First-principles data

| Crystal | Space group | Case | Functional | Remark | Density of states within about 0.4 eV of the Fermi level [states/eV per atom] |
|---|---|---|---|---|---|
| In5N2PAs2 | Cm | Sn substituting for As, 1 in 6 | DFT (PBEsol) | - | 0.107 |
| TiMo3Al12 | Cm | - | r2SCAN meta-GGA | doubtful: the average over energy may be far from the value at the Fermi level itself, and can even change the other way | 0.361 |